{"formula": "one Sb adatom at the triangular-microfaceted B step of the Au(111) surface", "xc": "transition-state theory on RPBE with r²SCAN+rVV10's prefactor", "remark": "the same calculation in r2SCAN+rVV10 missed its lab check on barriers", "rate per path of descending the step by a hop (25 °C) [s⁻¹]": 43, "rate per path of descending the step by a hop (100 °C) [s⁻¹]": 6400, "rate per path of descending the step by a hop (250 °C) [s⁻¹]": 1.9e+06, "rate per path of descending the step by a hop (400 °C) [s⁻¹]": 4.5e+07}
{"formula": "one Pt adatom at the triangular-microfaceted B step of the Co(0001) surface", "xc": "transition-state theory on RPBE", "remark": "the same calculation in r2SCAN+rVV10 missed its lab check on barriers; the adatom is metastable, as it's lower once it enters or rearranges the surface", "rate per path of descending the step by a hop (25 °C) [s⁻¹]": 1000, "rate per path of descending the step by a hop (100 °C) [s⁻¹]": 70000, "rate per path of descending the step by a hop (250 °C) [s⁻¹]": 8.6e+06, "rate per path of descending the step by a hop (400 °C) [s⁻¹]": 1.2e+08}
{"formula": "a single Ag adatom at a B step (with a triangular microfacet) of Ir(111)", "xc": "transition-state theory on RPBE with r²SCAN+rVV10's prefactor", "remark": "the same calculation in r2SCAN+rVV10 missed its lab check on barriers", "rate per path of descending the step by a hop (25 °C) [s⁻¹]": 6e+07, "rate per path of descending the step by a hop (100 °C) [s⁻¹]": 4.5e+08, "rate per path of descending the step by a hop (250 °C) [s⁻¹]": 4.6e+09, "rate per path of descending the step by a hop (400 °C) [s⁻¹]": 1.6e+10}
{"formula": "lone Ni adatom at a step of Nb(110) whose edge runs along a close-packed row", "xc": "transition-state theory on PBEsol", "remark": "the same calculation in r2SCAN+rVV10 missed its lab check on barriers", "rate per path of descending the step by a hop (25 °C) [s⁻¹]": 3.7e-06, "rate per path of descending the step by a hop (100 °C) [s⁻¹]": 0.013, "rate per path of descending the step by a hop (250 °C) [s⁻¹]": 150, "rate per path of descending the step by a hop (400 °C) [s⁻¹]": 27000}
{"formula": "lone Ru adatom at a step of Pt(100) whose edge runs along a close-packed row", "xc": "transition-state theory on RPBE with r²SCAN+rVV10's prefactor", "remark": "the same calculation in r2SCAN+rVV10 missed its lab check on barriers", "rate per path of descending the step by a hop (25 °C) [s⁻¹]": 1.5e-07, "rate per path of descending the step by a hop (100 °C) [s⁻¹]": 0.0011, "rate per path of descending the step by a hop (250 °C) [s⁻¹]": 30, "rate per path of descending the step by a hop (400 °C) [s⁻¹]": 8500}
{"formula": "single Ag adatom at an A step (with a square microfacet) of Cu(111)", "xc": "transition-state theory on RPBE with r²SCAN+rVV10's prefactor", "remark": "the same calculation in r2SCAN+rVV10 missed its lab check on barriers", "rate per path of descending the step by a hop (25 °C) [s⁻¹]": 280000, "rate per path of descending the step by a hop (100 °C) [s⁻¹]": 6.2e+06, "rate per path of descending the step by a hop (250 °C) [s⁻¹]": 2.1e+08, "rate per path of descending the step by a hop (400 °C) [s⁻¹]": 1.5e+09}
{"formula": "single Zr adatom at an A step (with a square microfacet) of Ti(0001)", "xc": "transition-state theory on r²SCAN+rVV10 with PBEsol's prefactor", "remark": "this method missed its lab check on barriers", "rate per path of descending the step by a hop (25 °C) [s⁻¹]": 2.3e-12, "rate per path of descending the step by a hop (100 °C) [s⁻¹]": 1.4e-07, "rate per path of descending the step by a hop (250 °C) [s⁻¹]": 0.039, "rate per path of descending the step by a hop (400 °C) [s⁻¹]": 41}
{"formula": "single Ni adatom at an A step (with a square microfacet) of Hf(0001)", "xc": "transition-state theory on PBEsol", "remark": "the same calculation in r2SCAN+rVV10 missed its lab check on barriers", "rate per path of descending the step by a hop (25 °C) [s⁻¹]": 1.1e-10, "rate per path of descending the step by a hop (100 °C) [s⁻¹]": 3.7e-06, "rate per path of descending the step by a hop (250 °C) [s⁻¹]": 0.52, "rate per path of descending the step by a hop (400 °C) [s⁻¹]": 370}
{"formula": "one Cu adatom at the triangular-microfaceted B step of the Mg(0001) surface", "xc": "transition-state theory on PBEsol with r²SCAN+rVV10's prefactor", "remark": "the same calculation in r2SCAN+rVV10 missed its lab check on barriers; the adatom is metastable, as it's lower once it enters or rearranges the surface", "rate per path of descending the step by a hop (25 °C) [s⁻¹]": 850000, "rate per path of descending the step by a hop (100 °C) [s⁻¹]": 1.7e+07, "rate per path of descending the step by a hop (250 °C) [s⁻¹]": 5.2e+08, "rate per path of descending the step by a hop (400 °C) [s⁻¹]": 3.4e+09}
{"formula": "a single Bi adatom at a B step (with a triangular microfacet) of Ag(111)", "xc": "transition-state theory on RPBE with r²SCAN+rVV10's prefactor", "remark": "the same calculation in r2SCAN+rVV10 missed its lab check on barriers", "rate per path of descending the step by a hop (25 °C) [s⁻¹]": 86, "rate per path of descending the step by a hop (100 °C) [s⁻¹]": 9200, "rate per path of descending the step by a hop (250 °C) [s⁻¹]": 1.9e+06, "rate per path of descending the step by a hop (400 °C) [s⁻¹]": 3.6e+07}
{"formula": "lone Ag adatom at a step of Ta(110) whose edge runs along a close-packed row", "xc": "transition-state theory on RPBE with PBEsol's prefactor", "remark": "the same calculation in r2SCAN+rVV10 missed its lab check on barriers", "rate per path of descending the step by a hop (25 °C) [s⁻¹]": 820000, "rate per path of descending the step by a hop (100 °C) [s⁻¹]": 1.4e+07, "rate per path of descending the step by a hop (250 °C) [s⁻¹]": 3.6e+08, "rate per path of descending the step by a hop (400 °C) [s⁻¹]": 2.2e+09}
{"formula": "one In adatom at the triangular-microfaceted B step of the Al(111) surface", "xc": "transition-state theory on RPBE with r²SCAN+rVV10's prefactor", "remark": "the same calculation in r2SCAN+rVV10 missed its lab check on barriers; only a scale, as the barrier is under 3 kT", "rate per path of descending the step by a hop (25 °C) [s⁻¹]": 6.1e+10, "rate per path of descending the step by a hop (100 °C) [s⁻¹]": 9.6e+10, "rate per path of descending the step by a hop (250 °C) [s⁻¹]": 1.6e+11, "rate per path of descending the step by a hop (400 °C) [s⁻¹]": 2.1e+11}
{"formula": "lone Zr adatom at a step of W(110) whose edge runs along a close-packed row", "xc": "transition-state theory on r²SCAN+rVV10", "remark": "this method missed its lab check on barriers; the slab's magnetism may be an artefact", "rate per path of descending the step by a hop (25 °C) [s⁻¹]": 1.2e-17, "rate per path of descending the step by a hop (100 °C) [s⁻¹]": 9.9e-12, "rate per path of descending the step by a hop (250 °C) [s⁻¹]": 5.4e-05, "rate per path of descending the step by a hop (400 °C) [s⁻¹]": 0.29}
{"formula": "single In adatom at an A step (with a square microfacet) of Rh(111)", "xc": "transition-state theory on r²SCAN+rVV10 with PBEsol's prefactor", "remark": "this method missed its lab check on barriers; the slab's magnetism may be an artefact", "rate per path of descending the step by a hop (25 °C) [s⁻¹]": 8e+06, "rate per path of descending the step by a hop (100 °C) [s⁻¹]": 8.6e+07, "rate per path of descending the step by a hop (250 °C) [s⁻¹]": 1.3e+09, "rate per path of descending the step by a hop (400 °C) [s⁻¹]": 5.8e+09}